formula	space group	system	method	remark	result
tetragonal FrLiZnPo2	I-4m2	-	r2SCAN+D3(BJ)-ATM	-	theoretical direct gap Eg,dir 1.026 eV
tetragonal SrAl3Si	I4mm	germanium at the silicon position, substituted fraction x = 1/5	optB88-vdW	-	electronic DOS in a window of about ±0.4 eV centered on the Fermi energy 0.384 states/eV per atom
hexagonal ZrAuZn4	P6/mmm	neutral zinc monovacancy, cell size N_atoms = 36	r²SCAN	-	mean outward displacement of first-shell atoms from the defect site -0.398 Å; largest atomic shift in the host crystal 1.494 Å
monoclinic Sb4SeTe5	P2/m	-	rev-vdW-DF2	-	mean atomic volume 31.8 A^3/atom
monoclinic Cu2ZnSnSeTe3(010) surface	Cm	12.7 Å slab	PBEsol	-	electron affinity χ 4.38 eV
monoclinic Sc3Co2Si4	C2/m	-	PBEsol	-	incompressibility 134 GPa
Ti2In5	P4/mbm	Sn substituting for Ti, 1 in 8	r2SCAN+SOC	doubtful: it includes the strain energy of another functional's geometry	ΔE_sub 1.82 eV
Hf4Ir3Cu	I4/mmm	Ni substituting for Ir (8-fold site), 1 in 12	r²SCAN	-	electronic DOS in a window of about ±0.4 eV centered on the Fermi energy 0.585 states/eV per atom
Sr-åkermanite (strontium magnesium disilicate)	-	rubidium at the strontium position, substituted fraction x = 1/8	r²SCAN	-	ΔE_sub 5.83 eV
hexagonal Nb2RhAl3	P6_3/mmc	-	LDA	-	E_form -0.61 eV atom⁻¹
hexagonal Ti2PBi	P6_3/mmc	tellurium at the phosphorus position, substituted fraction x = 1/8	MS0	doubtful: it includes the strain energy of another functional's geometry	ΔE_sub 1.86 eV
orthorhombic MgRuGa(100) surface	Amm2	6.3 Å slab	PBEsol	-	surface energy per unit area 1.48 J m-2
cubic ScHfRhCo(110) surface	F-43m	6.7 Å slab	HSE06	-	spin polarization near the Fermi level -0.48 %; maximum local spin moment 1.740 μ_B
BaAu2Ga2	I4/mmm	(100) surface, 6.8 Å film	PET-OMat-S (machine-learned potential)	-	surface energy per unit area 0.63 J m-2
cubic Mn2CoGa	F-43m	bismuth at the gallium position, substituted fraction x = 1/8	r²SCAN	doubtful: the run may have ended in a false, metastable or unconverged electronic or spin state	ΔE_sub 1.89 eV
trigonal TiPd7Cu4(10-10) surface	P-3m1	11.1 Å slab	r2SCAN+SOC	-	theoretical band gap Eg 0.00 eV
rhombohedral Zn4S3Te	R3m	chlorine at the tellurium position (site 2 of 2), substituted fraction x = 1/6	LDA	doubtful: it includes the strain energy of another functional's geometry	ΔE_sub -0.11 eV
Ti2NbGe6	C222	(001) surface, 6.7 Å film	HSEsol	-	theoretical band gap Eg 0.00 eV
tetragonal Hf2RuSi2	P4/mbm	neutral ruthenium-on-silicon antisite, cell size N_atoms = 30	HSE06	-	electronic DOS in a window of about ±0.4 eV centered on the Fermi energy 0.303 states/eV per atom
trigonal Hf2NbS3Te3	P3m1	neutral hafnium self-interstitial, cell size N_atoms = 36	r2SCAN+D3(BJ)	-	largest atomic shift in the host crystal 0.490 Å
rhombohedral Mo3Co3Al2	R32	indium at the aluminum position, substituted fraction x = 1/8	BEEF-vdW	doubtful: it includes the strain energy of another functional's geometry	ΔE_sub 1.32 eV
hexagonal Ge5Si	P-62m	-	PBEsol	-	E_form 0.02 eV atom⁻¹
YGaF6	Fm-3m	(001) surface, 8.1 Å film	r2SCAN+D3(BJ)-ATM	-	ionisation energy 9.42 eV
Ag2HgGeS2Te2	Fmm2	(110) surface, 15.0 Å film	HSE12	doubtful: this k-mesh is coarse for a metal	ionisation energy 5.55 eV